amorphous Al2O3 with 7.2 F per nm², reaction MoF6 → MoF5* + F*, 1.11 nm² cell, gas at 10 Pa / transition-state theory on HSE06-D3(BJ)//r²SCAN+rVV10 (remark: r2SCAN+rVV10 missed its lab check on sticking probabilities; a lower, reacted state exists; includes a rearrangement of the surface; one patch of a glass that a learned potential made; the product can fall back, so it assumes a further step that takes 1 s; the slab has a lower form) / log10 of the net rate per site in s⁻¹ at 150 °C, ignoring competing reactions 1.9 / log10 of the net rate per site in s⁻¹ at 250 °C, ignoring competing reactions 1.8 / log10 of the net rate per site in s⁻¹ at 350 °C, ignoring competing reactions 1.7 / log10 of the net rate per site in s⁻¹ at 450 °C, ignoring competing reactions 1.1
methylated a-SiO2 slab modeling SiOCH, bearing 2.8 Si-CH3 groups and 1.4 OH groups per nm², reaction C4H11O3Si* + H* → C4H10 + H2O3Si* at a full inhibitor layer of butyltrihydroxysilane (bound by Si(nBu)(OH)3 → SiC4H11O3* + H*; 2.8 per nm²), A = 1.45 nm² per cell / transition-state theory on HSE06-D3(BJ)//r²SCAN+rVV10 (remark: r2SCAN+rVV10 missed its lab check on layers' densities and losses; one patch of a glass that a learned potential made; the slab may have a lower form) / log10 of the net rate per site in s⁻¹ at 150 °C, ignoring competing reactions -17.7 / log10 of the net rate per site in s⁻¹ at 250 °C, ignoring competing reactions -11.9 / log10 of the net rate per site in s⁻¹ at 350 °C, ignoring competing reactions -7.9 / log10 of the net rate per site in s⁻¹ at 450 °C, ignoring competing reactions -5.1
amorphous Si3N4 surface with 4.3 NH2 nm⁻² and 4.3 NH nm⁻², reaction Mo(CO)6 → Mo(CO)5* + CO at a full inhibitor layer of benzotriazole (bound by benzotriazole + NH2* → C6H4N3* + NH3; 3.4 per nm²), cell footprint 1.16 nm², gas pressure set to 10 Pa / transition-state theory on HSE06-D3(BJ)//r²SCAN+rVV10 (remark: not checked against measurements; a higher saddle may lie on the way; from a constrained structure, not a true saddle; its edge-sharing tetrahedra may be unusually reactive; one patch of a glass that a learned potential made; the constraint may raise the top; the slab has a lower form; with estimated vibrations) / log10 of the net rate per site in s⁻¹ at 150 °C, ignoring competing reactions -35.1 / log10 of the net rate per site in s⁻¹ at 250 °C, ignoring competing reactions -28.5 / log10 of the net rate per site in s⁻¹ at 350 °C, ignoring competing reactions -23.9
bare Ru(0001) surface, reaction Hf(NMe2)4 → C8H23HfN4* + H* (by C-H scission; Hf(NMe2)4 = tetrakis(dimethylamido)hafnium) at a full inhibitor layer of benzenethiol (bound by PhSH → C6H5* + S* + ½ H2; 1.9 per nm²), cell footprint 1.57 nm², gas pressure set to 10 Pa / transition-state theory on r²SCAN+rVV10 (remark: not checked against measurements; assumes that the H is carried off; the inhibitors move aside, over an unknown barrier; with estimated vibrations) / log10 of the net rate per site in s⁻¹ at 150 °C, ignoring competing reactions -9.4 / log10 of the net rate per site in s⁻¹ at 250 °C, ignoring competing reactions -8.9 / log10 of the net rate per site in s⁻¹ at 350 °C, ignoring competing reactions -8.5
amorphous HfO2 with 6.7 OH/nm², reaction O-H* + Hf(MeCp)2Me(OMe) → O-Hf(MeCp)2(OMe)* + CH4 (Hf(MeCp)2Me(OMe) = methoxo(methyl)bis(methylcyclopentadienyl)hafnium) at a full inhibitor layer of trimethoxy(propyl)silane (bound by Si(nPr)(OMe)3 + H* → SiC5H13O2* + CH4O; 2.5 per nm²), less one molecule per cell,, cell footprint 1.19 nm², gas pressure set to 10 Pa / transition-state theory on optB88-vdW//r²SCAN+rVV10 (remark: not checked against measurements; a spectator ligand has slipped on or left its metal; one patch of a glass that a learned potential made; with estimated vibrations) / log10 of the net rate per site in s⁻¹ at 150 °C, ignoring competing reactions -11.9 / log10 of the net rate per site in s⁻¹ at 250 °C, ignoring competing reactions -10.1 / log10 of the net rate per site in s⁻¹ at 350 °C, ignoring competing reactions -9.2
pristine TiN(100), reaction Mo(C6H6)2 → C12H11Mo* + H* (by C-H scission, on the surface's metal atoms) at a full inhibitor layer of acetylacetone (enol) (bound by Hacac → C5H7O2* + ½ H2; 3.4 per nm²), cell footprint 1.78 nm², gas pressure set to 10 Pa / transition-state theory on optB88-vdW//r²SCAN+rVV10 (remark: not checked against measurements; a structure isn't fully relaxed; from a constrained structure, not a true saddle; its electronic state is in doubt; the final products' energy is unknown; with estimated vibrations) / log10 of the net rate per site in s⁻¹ at 150 °C, ignoring competing reactions -54.1 / log10 of the net rate per site in s⁻¹ at 250 °C, ignoring competing reactions -43.8 / log10 of the net rate per site in s⁻¹ at 350 °C, ignoring competing reactions -36.7
bare W(110) surface, reaction C5H7O2* + H2O → Hacac + OH* at a full inhibitor layer of acetylacetone (enol) (bound by Hacac → C5H7O2* + ½ H2; 2.7 per nm²), cell footprint 1.48 nm², gas pressure set to 10 Pa / transition-state theory on optB88-vdW//r²SCAN+rVV10 (remark: r2SCAN+rVV10 missed its lab check on layers' densities and losses; the loss may only thin the layer) / log10 of the net rate per site in s⁻¹ at 150 °C, ignoring competing reactions -16.8 / log10 of the net rate per site in s⁻¹ at 250 °C, ignoring competing reactions -11.9 / log10 of the net rate per site in s⁻¹ at 350 °C, ignoring competing reactions -8.6 / log10 of the net rate per site in s⁻¹ at 450 °C, ignoring competing reactions -6.2